Computed values

Q: What does band alignment in G0W0 (on r2SCAN's bands) give for triclinic Sr4Sm4Ga3AlO16 (001) (P-1) (against: CdTe) (remark: 4f levels left out)?
A: The G0W0 conduction band offset relative to CdTe is 4.99 eV, the G0W0 valence band offset (hole barrier) from CdTe is -0.45 eV and the G0W0 limiting barrier height from CdTe is -0.45 eV.